First-principles data

| Compound | Symmetry | System | Method | Remark | Result |
|---|---|---|---|---|---|
| the reaction Rh(acac)(cod)* + O* → Rh(cyclo[CH2CH2CHCHCH2CHCHCH])(acac)* + OH* on Rh(111) precovered with 7.6 O per nm² | - | 1.57 nm² cell, acac: acetylacetonate, cod: 1,5-cyclooctadiene | rev-vdW-DF2 | this method missed its lab check on clean surfaces' barriers; the layer has a lower arrangement that the search missed; the layer rearranges into a higher form than its reference, and a lower one may exist; the search may have missed a lower arrangement of the layer; the clean surface's cell may differ in width; it binds differently on the clean surface | change in transition-state energy from the clean surface, with both energies relative to the gas 2.03 eV |
| conversion of S(O)2(OH)(OOH) and Ge(OH)(SiH3)3 to H2SO4 and Ge(OH)(SiH3)2(OSiH3) in an aqueous medium | - | non-ionized species at 1 mol·L⁻¹ in pure water, solvent not modeled explicitly | DLPNO-CCSD(T)/CBS//B3LYP-D4 plus ωB97M-V/SMD solvation | checked against only a few measurements | Gibbs free energy of reaction at 25 °C -466.7 kJ/mol |
| monoclinic HfO2 | No. 14 | aluminum at the hafnium position adjacent to an oxygen monovacancy, on O bonded to 3 Hf at 2.08 Å on average, magnetization 1 μB per cell at charge 0 and 0 μB per cell at charge -1, not the lowest-energy form at charge -1 | HSE06 | such energies were too low in their lab check | vertical electron photoionization energy of the defect in charge state -1 1.97 eV |
| gaseous Zr(NMe2)3(OSiH3)⁺ | - | doublet, cation of: tris(dimethylamido)(siloxo)zirconium | ωB97X-D3(BJ) | - | largest N–Zr–O bond angle 117 ° |